DFT results

At the r2SCAN level, La3Rh2AgIn3 (P-62m) shows an electric field gradient Vzz at La of -8.27 ×10²¹ V/m², an EFG asymmetry parameter η at the La site of 0.51, an abs(CQ) for La of 41.2 MHz, a La NQR frequency ν_NQR (highest line) of 8.59 MHz, an electric field gradient Vzz at Rh of 13.0 ×10²¹ V/m² and an EFG asymmetry parameter η at the Rh site of 0.00.